Computed values

InAgLa4 (No. 123), (110) slab, 8.3 Å film; HSEsol; work function Φ 3.08 eV
RuAsSe (No. 14), Cl dopant on a Se site (Cl(Se)), 1 in 12; r2SCAN meta-GGA; calculated largest spacing between adjacent energy levels near the Fermi level 0.273 eV; calculated energy of the lowest unoccupied state relative to the highest occupied state 0.273 eV
WRb2F4Cl2 (No. 12); DFT (PBEsol); E_f -2.18 eV per atom
BiZr2O2 (No. 139), neutral antisite Zr on the Bi sublattice (Zr(Bi)), 25-atom cell, from the pure elements; WC (remark: doubtful: it includes the strain energy of another functional's geometry); defect formation energy 2.83 eV
CrNa2KO4 (No. 121); PET-OMat-S (machine-learned potential); wavenumber of the lowest-lying optical phonon at the Brillouin zone centre (negative if imaginary) 103.9 cm-1
ZrGeSSe3 (Cmc21), sheet, 2 layers; r2SCAN+D3(BJ); calculated bandgap energy 1.11 eV
MgAg2Cu (I-4m2), (100) surface, 3.9 Å film; HSE06 hybrid DFT (remark: doubtful); work function Φ 3.92 eV
LuKO2 (No. 194); DFT (PBEsol) (remark: without LO-TO splitting); top zone-centre optical mode 498 cm-1
IrVO5 (No. 15), neutral O-site vacancy (v(O)) (site 2 of 3), 28-atom cell; r2SCAN meta-GGA; N(E) within ~0.4 eV of E_F 0.408 states/eV per atom
CuTi3 (No. 223), neutral B interstitial defect (B(i)), 32-atom cell, Ti-rich; DFT (PBEsol); defect formation energy 0.76 eV
Al2Ga3NP4, thin (010)-oriented layer, about 8 Å thick (on the ordered crystal's own axes), with Sb for the outermost P; HSEsol; E_vac − E_CBM 3.73 eV
Co4NiAl3 (R3m), (11-20) surface, 6.5 Å film; r2SCAN meta-GGA (remark: doubtful); surface formation energy 1.71 J m⁻²